DFT results

| Compound | Symmetry | Method | Result | experiment |
|---|---|---|---|---|
| gallium mononitride | P6_3/mmc | GW (G0W0 from PBE) | theoretical direct band gap 2.825 eV | GaN (2H, P63mc): band gap 3.39 eV (300 K) |
| La2Mn2O3Se2 | I4/mmm | MACE-MPA-0 (machine-learned potential) | cell volume per atom 18.7 Å³ per atom | - |